formula, space group, case, theory, ρ_calc [g/cc], average nearest-neighbor distance ⟨dNN⟩ [Å], minimum first-shell coordination distance d_min of P [Å], longest P bond length in the first coordination shell [Å], strain along the (110) plane normal [%], observed
zinc-blende BP, F-43m, -0.75% biaxial strain in the (110) plane, GGA-PBEsol, 3.044, 1.945, 1.945, 1.953, 0.209, "unstrained BP (cubic, F-43m): density 2.97 g/cm³ (theoretical density)"